Calculated properties

[PET-OMAD-S+D3(BJ) (machine-learned potential)] HP1-SiS2, pressure: 4 GPa: lowest zone-center optical phonon frequency (negative if imaginary) = 97.83 cm-1
[rev-vdW-DF2] SnGe3S2Se6 [#6]: DOS within ~0.4 eV of EF = 0.376 states/eV per atom, mixing enthalpy with respect to Pmn21 Sn2SSe3 and Pmn21 Ge2SSe3 = 19.50 meV atom⁻¹
[evGW0@r2SCAN] AlInN2 [#160], (10-10) biaxial strain, ε∥ = +1.6%, ε⊥ = 0: calculated minimum vertical band gap = 1.688 eV; vs experimental value: Al0.5In0.5N (alloy, wurtzite, P63mc): optical gap = 2.56 eV (film, sputtered on sapphire, degenerate n-type 10^20-10^21 cm-3, Burstein-Moss shifted)
[DFT (PBEsol)] Fe2BaPAs [#107], -0.75% axial strain in the [100] direction (remark: without LO-TO splitting): ω_max(Γ) = 425 cm-1
[DFT (PBEsol)] SnCu2Ca [#123]: cell volume per atom = 18 Å³ per atom
[r2SCAN meta-GGA] trigonal BaSi2 [P-3m1], -1.5% biaxial strain in the (0001) plane: unit-cell parameter a = 3.996 angstrom, length of lattice vector c = 5.432 angstrom, ρ = 4.279 g/cm^3, nearest-neighbor distance averaged over all atoms = 2.709 angstrom, shortest center-to-vertex distance in the Ba coordination polyhedron = 3.304 angstrom, maximum distance from Ba to its first-shell neighbors = 3.304 angstrom; vs experimental value: BaSi2 (high-pressure form, EuGe2 type, P-3m1): a = 4.047, c = 5.33 Å (X-ray diffraction), density = 4.26 g/cm³
[PET-OMat-S (machine-learned potential)] Mn4TiSc [#216]: bulk elastic modulus = 166 GPa
[DFT (PBEsol)] Ge2Sn [#44]: cell volume per atom = 27 Å³ per atom
[HSE12s] B20 RuGe [#198], +1% axial strain in the [111] direction: cell volume per atom = 14 Å³ per atom
[PBEsol+D3] Ca4AsSbO [I4mm], -0.8% biaxial strain in the (100) plane: cell volume per atom = 23 Å³ per atom
[MS-B86bl] ZnCu2Cl4 [#111]: E_f = -0.6 eV/atom
[r2SCAN meta-GGA] SnFeF6 [#148]: magnetic moment = 0.5 μB per atom
[r2SCAN+rVV10] WSSe [#12]: E_f = -0.5 eV/atom
[r2SCAN meta-GGA] TiO [#189], (10-10) biaxial strain, ε∥ = -2.4%, ε⊥ = 0: lowest zone-center optical phonon frequency (negative if imaginary) = 264.6 cm-1
[DFT (PBEsol)] ZnMgSi2As4 [#7]: E_f = -0.2 eV/atom
[PET-OMat-S (machine-learned potential)] MoRbTeO6 [#149], +1% axial strain in the [0001] direction: cell volume per atom = 18 Å³ per atom
[HSE06 hybrid DFT] Pt7Ni2 [P-31m], at 7.5 GPa: magnetic moment = 0.5 μB per atom
[PBEsol+DMFT] PdNiCa2 [#71]: maximum dynamically screened moment of a d shell in the paramagnetic state = 0.103 Bohr magnetons, largest unscreened (instantaneous) d-shell local moment = 0.848 Bohr magnetons, ratio of the quasiparticle effective mass to the band mass = 1.213
[DFT-LDA] Ga2MnO4 [#82]: bulk elastic modulus = 93 GPa
[DFT (PBEsol)] Cs2MgH4 [I4/mmm], -0.8% uniaxial strain along [100]: strain energy Es = 0.136 meV atom⁻¹, uniaxial stress (+ tensile, − compressive) = -0.279 GPa
[MS-PBEl] CuZnCaGe2 [#119]: DOS within ~0.2 eV of EF = 0.197 states/eV per atom
[MACE-MPA-0 (machine-learned potential)] PbBaSe2 [#194]: lowest zone-center optical phonon frequency (negative if imaginary) = 28.14 cm-1
[PET-OMat-S (machine-learned potential)] CrNi3Zn2 [P4/mmm]: VRH shear modulus G = 74.72 GPa, polycrystalline Young's modulus (Hill) = 194.8 GPa, second-order elastic constant C11 = 280.4 GPa, second-order elastic constant C12 = 74.99 GPa, second-order elastic constant C13 = 139.5 GPa, second-order elastic constant C33 = 220.5 GPa
[r2SCAN meta-GGA] Zr4CN3 [#166], pressure: 3 GPa: unit-cell parameter a = 3.255 angstrom, length of lattice vector c = 31.87 angstrom, ρ = 7.139 g/cm^3, nearest-neighbor distance averaged over all atoms = 2.290 angstrom, shortest center-to-vertex distance in the C coordination polyhedron = 2.296 angstrom, maximum distance from C to its first-shell neighbors = 2.296 angstrom